rev-vdW-DF2 run on reaction Si2H6* + F* → SiH3SiH2* + HF* on Ru/Si-terminated CsCl-type RuSi(110) precovered with 12.3 F per nm², 0.97 nm² of surface per periodic cell (remark: this method missed its lab check on clean surfaces' barriers; the surface itself rearranges; the layer rearranges into a lower form than its reference; a pose with a barely broken bond is lower; an adsorbate has partly split; an adsorbed state may be short-lived; the layer has a lower arrangement that the search missed; may include a further rebuilding of the surface; only an estimate, as no saddle converged) finished: activation energy of the reverse reaction from the separately adsorbed products = 1.25 eV
rev-vdW-DF2 run on the reaction CH3OH* → CH3* + OH* on Ir(211) precovered with 12.8 F per nm², 1.09 nm² cell (remark: this method missed its lab check on clean surfaces' barriers; the layer rearranges into a higher form than its reference, and a lower one may exist; the barrier may be far too high, as the path may not begin at the reactant's lowest pose) finished: activation energy of the reverse reaction from the separately adsorbed products = 0.99 eV
rev-vdW-DF2 run on Si₂H₆* + Br* → SiH₃SiH₂* + HBr* step on Si-terminated NbSi₂(101̄2) bearing a Br precoverage of 6.5 atoms per nm², 1.53 nm² of surface per periodic cell (remark: this method missed its lab check on clean surfaces' barriers; the surface itself rearranges; the layer rearranges into a higher form than its reference, and a lower one may exist; an adsorbed state may be short-lived; the barrier may be too high, as the path starts above the reactants' lowest state) finished: activation energy of the reverse reaction from the separately adsorbed products = 1.87 eV